r2SCAN gives LiCuCl2 (R-3m, no. 166) (at a pressure of 12 GPa) an electron band mass of 0.77 m_e. PBE predicts that LuOCl (P4/nmm, no. 129) has an electron band mass of 0.52 m_e. PBE gives Cd4S3Te (Amm2) (+3% biaxial strain in the (010) plane, other dimensions held) (remark: doubtful: the gap is so narrow that the bands may be inverted) an electron band mass of 0.07 m_e. PBEsol gives Hf2N2S (P6_3/mmc, no. 194) an electron band mass of 0.44 m_e. WC gives a sheet of ZrPtS2Se2 (+4.5% uniaxial strain along a shortest lattice vector, other dimensions held) an electron band mass of 0.41 m_e. PBE gives rutile MgF2 an electron band mass of 0.53 m_e. vdW-DF-cx predicts that MgCdSnGeO6 (R3, no. 146) (-1.5% (0001) biaxial strain) has an electron band mass of 0.22 m_e. PBE gives Ba2SnTiO6 (P4/mmm, no. 123) (using the Pb2SnTiO6 cell parameters) (remark: doubtful) an electron band mass of 0.67 m_e. r2SCAN+D3(BJ)-ATM gives MgIn2HfO6 (P-3m1, no. 164) (+2.25% uniaxial strain parallel to [11-20]) an electron band mass of 0.33 m_e. WC gives Nb2O5 (Cm, no. 8) an electron band mass of 3.09 m_e. As measured, Nb2O5 (α) has an electron mass of 4 m_e (oxygen-deficient, n-type, Seebeck effect). vdW-DF-C09 predicts that ordered W0.5Mo0.5O3 (Cmm2, no. 35) (+1% uniaxial strain parallel to [100]) (remark: doubtful) has an electron band mass of 0.43 m_e. revPBE predicts that RbLiTa2O6 (Amm2, no. 38) (-3% (001) biaxial strain) has an electron band mass of 0.55 m_e.